Calculated properties

amorphous InGaZnO4 (cooled at 3 K/ps), O atom (bonded to 2 In and 1 Ga; to 3 In and 1 Ga without the defect; 2.94 Å from the defect) at an O vacancy holding one H (charge +1; as H on metal; the missing O was bonded to 1 In, 1 Ga and 2 Zn; nearest metals Zn at 1.8 Å, In at 2.2 Å, Zn at 2.3 Å, Zn at 3.0 Å and Ga at 3.1 Å) | r²SCAN (remark: such values missed their lab check; a learned potential made the glass) | quadrupole coupling C_Q of ¹⁷O: 3.71 MHz | field-gradient asymmetry η: 0.49